DFT results

HSE12 gives an atomically thin sheet of Br2 Se1 Sr2 (No. 166) (3-layer stack) a CBM depth below vacuum of 2.8 eV.

LDA predicts that a S1 Sc1 Se1(010) slab (No. 2) (slab thickness = 9.6 Å) has a CBM depth below vacuum of 4.2 eV.

PBEsol gives a Ge4 Mn1 Se5(100) slab (No. 79) (slab thickness = 8.7 Å) a CBM depth below vacuum of 3.8 eV.

HSE03 gives the (10-10) surface of RbAgF2 (R-3m) (4.7 Å film) a CBM depth below vacuum of 2.1 eV.

N12-SX gives an atomically thin sheet of S8 Sn3 Ti1 (No. 10) (1 layer thick) a CBM depth below vacuum of 5.6 eV.

SOGGA gives an atomically thin sheet of ordered Hf₀.₅Zr₀.₂₅Ti₀.₂₅Se₂ (No. 3) (1 layer thick) a CBM depth below vacuum of 5.2 eV.

AM05 gives the (11-20) surface of LaYAsSb (R3m) (6.5 Å film) a CBM depth below vacuum of 3.3 eV.

WC gives an atomically thin sheet of ordered ZrSe₀.₅Te₁.₅ a CBM depth below vacuum of 5.0 eV.